Calculated properties

Crystal, Space group, System, Method, Remark, Result
ZrAg2In, Fm-3m, "(110) surface, 9.5 Å film", HISS, -, DOS near EF (about ±0.2 eV) 0.502 states/eV per atom
Pt5Ag(110), P4/mmm, 7.8 Å thick film, r2SCAN, doubtful, DOS near EF (about ±0.2 eV) 1.345 states/eV per atom
W2RuNi2Si4, P3m1, -, PBEsol, -, DOS near EF (about ±0.2 eV) 0.423 states/eV per atom; VRH shear modulus G 70.56 GPa; polycrystalline Young's modulus (Hill) 189.1 GPa; elastic stiffness constant C11 292.4 GPa; elastic stiffness constant C12 155.7 GPa; elastic stiffness constant C13 145.6 GPa
CaNi2Ga, P63/mmc, -, PBEsol, -, DOS near EF (about ±0.2 eV) 0.625 states/eV per atom; VRH shear modulus G 33.64 GPa; polycrystalline Young's modulus (Hill) 87.29 GPa; elastic stiffness constant C11 179.5 GPa; elastic stiffness constant C12 81.56 GPa; elastic stiffness constant C13 22.58 GPa
Mg2Y3In, P-3m1, -, r2SCAN, -, DOS near EF (about ±0.2 eV) 0.800 states/eV per atom
Sr2Pd2Ga(100), Fdd2, 5.1 Å thick film, HSE06, -, DOS near EF (about ±0.2 eV) 0.511 states/eV per atom
CrRh3(11-20), P-6m2, 8.0 Å thick film, PBEsol, -, DOS near EF (about ±0.2 eV) 1.337 states/eV per atom
V3Mo8(100), C2/m, 4.7 Å thick film, r²SCAN+SOC, -, DOS near EF (about ±0.2 eV) 0.958 states/eV per atom
Zr2Sb(100), I4/mmm, 10.2 Å thick film, LDA, -, DOS near EF (about ±0.2 eV) 1.106 states/eV per atom
TiBi2, -, "(101)-oriented film, approx. thickness 9 Å, As instead of the outermost Bi", PBEsol, -, DOS near EF (about ±0.2 eV) 0.685 states/eV per atom
Au4Ag3In2, C2/m, "(001) surface, 8.4 Å film", LDA, -, DOS near EF (about ±0.2 eV) 0.371 states/eV per atom
PdNi2B(001), Cmcm, 13.3 Å thick film, r2SCAN, -, DOS near EF (about ±0.2 eV) 0.594 states/eV per atom
Ni3Cu4, C2/m, "(001) surface, 15.6 Å film", PBEsol, -, DOS near EF (about ±0.2 eV) 1.012 states/eV per atom; spin polarisation in the vicinity of the Fermi level -28.33 %; largest on-site spin moment 0.354 μ_B
Zr4TaS10, C2/m, "2D form, 1L", LDA, -, DOS near EF (about ±0.2 eV) 0.310 states/eV per atom
IrNi5(010), Amm2, 6.4 Å thick film, r2SCAN, -, DOS near EF (about ±0.2 eV) 1.005 states/eV per atom; spin polarisation in the vicinity of the Fermi level -64.79 %; largest on-site spin moment 0.963 μ_B
AuIn8(110), I4/mmm, 13.9 Å thick film, HISS, -, DOS near EF (about ±0.2 eV) 0.352 states/eV per atom